CaPt3P(100) surface (space group I4mm), 6.0 Å slab | r2SCAN+SOC (remark: doubtful) | DOS near E_F (about ±0.2 eV): 0.411 states/eV per atom
VCu2(11-20) surface (space group P6/mmm), 8.3 Å slab | LDA (remark: doubtful: it includes the strain energy of another functional's geometry) | γ_surf: 2.62 J/m²